First-principles data

formula & symmetry & system & method & E_f [eV] \\
\hline
HfCo2 & No. 227 & neutral Hf-on-Co antisite, 24-atom cell, Hf-rich & PET-OMat-S (machine-learned potential) & 0.6 \\
AgCuIn4 & No. 97 & neutral In-on-Cu antisite, 24-atom cell, from the pure elements & r2SCAN & 0.3 \\